LaYSc2Ge2O10 (space group C2); HSE06 (remark: doubtful: it includes the strain energy of another functional's geometry); E_mix (ref. LaScGeO5 and YScGeO5, both C2/c) 0.568 meV atom⁻¹